DFT results

Within DFT (r2SCAN), NaLi2As [Pnma, No. 62] is found to have a volume per atom of 19.6 A^3/atom.